First-principles data

Q: What does r²SCAN+rVV10 give for an yttrium dopant on a chromium site in A15 Cr3Rh (1 out of 24) (remark: doubtful)?
A: The density of states within about 0.4 eV of the Fermi level is 0.913 states/eV per atom, the spin polarisation near the Fermi level is 3.65 %, the net spin moment of the cell is 4.638 μB and the largest spin moment on one atom is 2.944 μB.

Q: What does r2SCAN meta-GGA give for ZrAgSi2 in P4/nmm, #129?
A: The density of states within about 0.4 eV of the Fermi level is 0.392 states/eV per atom.

Task: estimate the r²SCAN+SOC result for a neutral Ga-on-Bi antisite in SrGaBi in Pnma (24-atom cell).
Answer: density of states within about 0.4 eV of the Fermi level 0.267 states/eV per atom

Q: What does HSE06 hybrid DFT give for MgZrPtPd in F-43m, #216?
A: The density of states within about 0.4 eV of the Fermi level is 0.493 states/eV per atom.

Q: What does HSE06 hybrid DFT give for Fe10O11 in P-1, #2 (remark: not the ground state)?
A: The density of states within about 0.4 eV of the Fermi level is 0.019 states/eV per atom and the largest spin moment on one atom is 3.957 μB.

Task: estimate the r²SCAN+rVV10 result for FeAl6 in Cmcm.
Answer: density of states within about 0.4 eV of the Fermi level 0.306 states/eV per atom

Task: estimate the DFT-LDA result for a neutral palladium vacancy (site 2 of 2) in Pd3Au12In in P4/mmm, #123 (32-atom simulation cell).
Answer: density of states within about 0.4 eV of the Fermi level 0.309 states/eV per atom

Task: estimate the DFT (PBEsol) result for Pb substituting for Nb (12-fold site) in Nb3B2 in P4/mbm (16.7% Pb).
Answer: density of states within about 0.4 eV of the Fermi level 0.472 states/eV per atom

Task: estimate the r2SCAN meta-GGA result for a neutral barium vacancy (15-fold site) in Ba3Ga2 in P4/mbm, #127 (40-atom simulation cell).
Answer: density of states within about 0.4 eV of the Fermi level 1.107 states/eV per atom

Task: estimate the DFT (PBEsol) result for an indium dopant on a niobium site in 2H-NbS2 in P63/mmc, #194 (1 out of 8).
Answer: density of states within about 0.4 eV of the Fermi level 0.652 states/eV per atom

Q: What does r2SCAN meta-GGA give for a manganese dopant on a scandium site (site 3 of 5) in Sc12GaAl3 in P4/mmm, #123 (1 out of 24)?
A: The density of states within about 0.4 eV of the Fermi level is 0.894 states/eV per atom, the spin polarisation near the Fermi level is 47.28 %, the net spin moment of the cell is 8.388 μB and the largest spin moment on one atom is 4.108 μB.

Task: estimate the DFT (PBEsol) result for a palladium dopant on a platinum site in Pt2NiAl3 in P-4m2, #115 (1 out of 8).
Answer: density of states within about 0.4 eV of the Fermi level 0.508 states/eV per atom

Q: What does optB88-vdW give for In5GaP2Sb4 in P1?
A: The density of states within about 0.4 eV of the Fermi level is 0.071 states/eV per atom.

Task: estimate the TM result for Ti substituting for Nb in Nb4O5 in P42/nmc (1 in 16).
Answer: density of states within about 0.4 eV of the Fermi level 0.350 states/eV per atom

Task: estimate the r²SCAN+SOC result for a copper dopant on a nickel site in BaCaNi2Si2 in P4mm, #99 (1 out of 8).
Answer: density of states within about 0.4 eV of the Fermi level 0.641 states/eV per atom

Task: estimate the r2SCAN meta-GGA result for Ru3GeSi2 in P4/mmm.
Answer: density of states within about 0.4 eV of the Fermi level 0.148 states/eV per atom

Q: What does DFT (PBEsol) give for an iron dopant on a cobalt site (site 2 of 4) in Sc3Co8Cu in Cm, #8 (1 out of 24)?
A: The density of states within about 0.4 eV of the Fermi level is 1.180 states/eV per atom, the spin polarisation near the Fermi level is -46.52 %, the net spin moment of the cell is 25.34 μB and the largest spin moment on one atom is 2.111 μB.

Task: estimate the BEEF-vdW result for a zinc dopant on a gallium site in MgHfRhGa in F-43m, #216 (1 out of 8).
Answer: density of states within about 0.4 eV of the Fermi level 0.496 states/eV per atom

Q: What does DFT-LDA give for Mg7In2Ga2 in C2/m, #12?
A: The density of states within about 0.4 eV of the Fermi level is 0.352 states/eV per atom.

Q: What does DFT (PBEsol) give for a sodium dopant on a calcium site in Ca2PdZn4Si3 in P-4m2, #115 (1 out of 8)?
A: The density of states within about 0.4 eV of the Fermi level is 0.325 states/eV per atom.

Q: What does r²SCAN+rVV10 give for a neutral copper vacancy in Sc2Cu2Bi in P4/mbm, #127 (30-atom simulation cell)?
A: The density of states within about 0.4 eV of the Fermi level is 0.540 states/eV per atom.

Q: What does DFT (PBEsol) give for a calcium dopant on a tin site in Ti3Sn in Pm-3m, #221 (1 out of 8)?
A: The density of states within about 0.4 eV of the Fermi level is 1.383 states/eV per atom.

Q: What does r2SCAN meta-GGA give for RhCoAl2 in P4/mmm, #123 (remark: doubtful)?
A: The density of states within about 0.4 eV of the Fermi level is 0.259 states/eV per atom, the spin polarisation near the Fermi level is 29.50 % and the largest spin moment on one atom is 0.854 μB.

Task: estimate the HSE06 hybrid DFT result for a phosphorus dopant on an antimony site in Sc2SbBi in P63/mmc, #194 (25% P-doped).
Answer: density of states within about 0.4 eV of the Fermi level 0.171 states/eV per atom

Q: What does DFT (PBEsol) give for a phosphorus dopant on a selenium site in Np3Se4 in I-43d, #220 (6.25% P-doped)?
A: The density of states within about 0.4 eV of the Fermi level is 2.540 states/eV per atom, the spin polarisation near the Fermi level is 95.98 %, the net spin moment of the cell is 50.96 μB and the largest spin moment on one atom is 3.734 μB.

Q: What does DFT (PBEsol) give for a neutral molybdenum vacancy (next to 8 Mo) in TiNb2Mo3 in Cmm2, #35 (24-atom simulation cell)?
A: The density of states within about 0.4 eV of the Fermi level is 1.079 states/eV per atom.

Q: What does r2SCAN meta-GGA give for Ag substituting for Ru in YbRu2Ge2 in I4/mmm (1 in 10)?
A: The density of states within about 0.4 eV of the Fermi level is 2.777 states/eV per atom.

Q: What does DFT (PBEsol) give for MoRh6Sn in P4/mmm, #123?
A: The density of states within about 0.4 eV of the Fermi level is 0.718 states/eV per atom.

Task: estimate the DFT (PBEsol) result for a neutral palladium-on-molybdenum antisite in MoPd5 in Cmmm, #65 (36-atom simulation cell).
Answer: density of states within about 0.4 eV of the Fermi level 0.954 states/eV per atom

Task: estimate the r²SCAN+rVV10 result for MgGa5 in C2/m, #12.
Answer: density of states within about 0.4 eV of the Fermi level 0.343 states/eV per atom

Task: estimate the HSE06 hybrid DFT result for a titanium dopant on a zirconium site (site 2 of 2) in Zr2Ta2WC5 in Cm, #8 (1 out of 6).
Answer: density of states within about 0.4 eV of the Fermi level 0.236 states/eV per atom

Q: What does DFT (PBEsol) give for a neutral gold-on-lanthanum antisite (7-fold site) in La4Au2Ag3 in P-3m1, #164 (36-atom simulation cell)?
A: The density of states within about 0.4 eV of the Fermi level is 0.765 states/eV per atom.